Computed values

PdIrGe (P4/nmm) by DFT-r2SCAN => lattice constant a 3.889 Å, lattice constant c 6.261 Å, density 13.02 g/cm³, mean distance to the nearest neighbour 2.415 Å
BiMn2Br (P3m1) by RPBE => largest spin moment on one atom 4.282 μB
ReTaSe4 (P-6m2), at 1 GPa by rSCAN => density of states within about 0.2 eV of the Fermi level 0.725 states/eV per atom
V3WO8 (C2/m) by DFT-r2SCAN => density 6.196 g/cm³, mean distance to the nearest neighbour 1.932 Å, lattice constant a 9.248 Å, lattice constant b 5.833 Å, lattice constant c 4.618 Å, β of the conventional cell 90.90 °